interstitial H in amorphous InGaZnO4, 168-atom sample no. 5 | HSE06 (relaxed in HSE06) (remark: a learned potential made the glass; the activation energy is too high, to judge by measurements) | percolation barrier for migration, referenced to the deepest site, charge +1 1.35 eV
hydrogen interstitial defect in a-Ga-Zn-O, Ga/Zn = 2/1, 168-atom cell, configuration 3 | DD-PBE0 (remark: a learned potential made the glass; the activation energy is too high, to judge by measurements) | percolation barrier for migration, referenced to the deepest site, charge +1 1.50 eV